First-principles data

r²SCAN+U gives CeAc2NiO6 [C2/m] an avg. spin mag. moment per Ni (own + induced) of 2 Bohr magnetons.
r²SCAN+U gives LaMoO4 [I41/a] an avg. spin mag. moment per Mo (own + induced) of 1 Bohr magnetons.
r²SCAN+U gives Na3Ca2WO6 [C2/m] an avg. spin mag. moment per W (own + induced) of 1 Bohr magnetons.
r2SCAN predicts that NaAg$_2$OsBr$_8$ [P2/m] has an avg. spin mag. moment per Os (own + induced) of 2.52 Bohr magnetons.